DFT results

We ran RPBE//rev-vdW-DF2 on the reaction Al(C2H5)2Cl* → Al(C2H5)2* + Cl* on Al/Ni-terminated NiAl(110) (remark: this method puts whole depositions too far uphill) and found that its reaction energy with each species adsorbed separately is 0.24 eV.

We ran PBEsol on r2SCAN+rVV10 geometries on I41/amd TiO<sub>2</sub> (anatase) as a freestanding (100) slab 3 cation layers thick (nothing adsorbed on either face) (remark: not checked against measurements; it may have no barrier to the lower form; these methods wrongly put other TiO2 phases below rutile; only metastable) and found that its energy above the bulk P42/mnm rutile phase is 522.1 meV per cation.

When EtI adsorbed on hydroxylated α-Al2O3(0001), with 15.3 bridging OH per nm² (coverage 0.73 per nm², intact) is calculated with RPBE-D3//r2SCAN+rVV10 (remark: not checked against measurements), the adsorption energy (negative if bound) is -0.57 eV.

We ran HSE06 on interstitial W in monoclinic HfO2 (space group P21/c) (charge -3, spin 1/2, about C1 symmetry, nucleus: O with 3 Hf at 2.05 to 2.09 Å, 3.0 Å from the atom with the most spin) (remark: this charge is never the stable one) and found that its smallest-magnitude principal value of the ¹⁷O hyperfine tensor is -31.7 MHz, its ¹⁷O A-tensor eigenvalue of intermediate magnitude is -31.8 MHz, its oxygen-17 hyperfine interaction tensor eigenvalue farthest from zero is -56.1 MHz and its core-polarisation term of the isotropic ¹⁷O HFCC is 6.21 MHz.

When the gas-phase unimolecular decomposition of the TeHBr cation to TeBr + H⁺ is calculated with ωB97M-V//ωB97X-D3(BJ) (remark: not checked against measurements), the dissociation energy (T = 0 K) is 7.22 eV.

When cyclo[CCHCHCHCH]* + O* → cyclo[CCCHCHCH]* + OH* on Mo(110) is calculated with harmonic transition-state theory on optB88-vdW//rev-vdW-DF2 (remark: the same calculation in rev-vdW-DF2 missed its lab check on barriers), the log10 of the forward rate constant in s⁻¹ at 200 °C, per site at unit coverages is 0.7, the log10 of the forward rate constant in s⁻¹ at 300 °C, per site at unit coverages is 2.9, the log10 of the forward rate constant in s⁻¹ at 400 °C, per site at unit coverages is 4.4 and the log10 of the site-normalized backward rate constant in s⁻¹ at unit coverages, 300 °C is 8.2.

When a C atom (bonded to 3 H and C) of intact adsorbed EtSH on clean (-111)-oriented monoclinic ZrO<sub>2</sub> surface (adsorbate coverage of 0.75 per nm²) is calculated with r2SCAN on r2SCAN+rVV10 geometries, the Q<sub>Bader</sub> of C (ground state) is 0.05 e, the net Bader charge of the core-ionized carbon atom, core-hole charge included is -1.10 e and the number of electrons gained by the adsorbate on core-hole formation from Bader analysis, which overestimates the charge transfer is 0.12.

When a Zn atom (neighbours O at 1.85, 1.91 and 2.02 Å; H at 1.76 Å; nearest metal Zn at 2.85 Å; 1.76 Å from the defect) at interstitial H (charge 0; as H on metal; nearest metals Zn at 1.8 Å, Zn at 1.8 Å, Ga at 2.4 Å, Ga at 2.7 Å and Zn at 3.0 Å) in amorphous In-Ga-Zn oxide (In:Ga:Zn = 1:3:6) is calculated with r2SCAN (remark: a learned potential made the glass; the structure isn't a minimum in HSE06; the isotropic part lacks core polarization; this form is never the stable one in HSE06), the isotropic ⁶⁷Zn hyperfine coupling constant is -46.8 MHz, the ⁶⁷Zn hyperfine tensor eigenvalue closest to zero is -30.1 MHz, the intermediate-magnitude principal value of the ⁶⁷Zn hyperfine tensor is -49.0 MHz and the principal value of A(⁶⁷Zn) with the largest magnitude is -61.4 MHz.

When the reaction MoCl5 → MoCl4* + Cl* at a full inhibitor layer of aniline (bound by aniline → C6H6N* + ½ H2; 2.0 per nm²), less one molecule per cell, on bare W(110) (1.48 nm² cell) is calculated with r2SCAN+rVV10 (remark: not checked against measurements), the transition-state energy referenced to the reactants at infinite separation is -7.03 eV, the barrier height measured from the adsorbed state is 0.18 eV, the change in transition-state energy due to the inhibitor (inhibited − uninhibited, most favorable site on each) is -0.27 eV and the reaction energy from the separated reactants to the adsorbed products is -7.34 eV.

We ran r2SCAN+rVV10 on fluorinated wz-ZnO(10-10) (11.9 F/nm²) with adsorbed SiH<sub>3</sub>(NiPr<sub>2</sub>) (adsorbed as the whole molecule, 0.75 per square nanometre) (remark: the surface is metastable, as it has a lower form; a bond of the surface opens) and found that its substrate deformation energy E<sub>def</sub>,sub is 0.95 eV, its adsorbate distortion energy is 0.35 eV, its adsorbate-surface interaction energy relative to the deformed fragments is -2.66 eV and its nonlocal correlation contribution to the adsorption energy (dispersion) is -0.46 eV.

When gaseous YOCl (name: chlorooxoyttrium) is calculated with ωB97X-D3(BJ), the net atomic charge of yttrium in the Hirshfeld scheme is 0.98 e, the net atomic charge of oxygen in the Hirshfeld scheme is -0.61 e and the net atomic charge of chlorine in the Hirshfeld scheme is -0.37 e.

We ran rev-vdW-DF2 with HSE06 band edges on Na substituting for Li in ferroelectric LiNbO<sub>3</sub> (space group R3c) (μ<sub>i</sub> = μ<sub>i</sub>(pure element) for every species) (remark: not checked against measurements) and found that its midgap formation energy is 0.88 eV and its most stable charge state with the Fermi level at midgap is 0.00 e.